Simulation summary

neutral Sr atom interacting with a neutral W atom in vacuum, lowest electronic state found, relative to the separate atoms / scalar-relativistic LDA (remark: not checked against measurements) / interaction energy (0.8 Å apart): 580.1 eV / interaction energy (0.9 Å apart): 357.5 eV / interaction energy (1 Å apart): 222.9 eV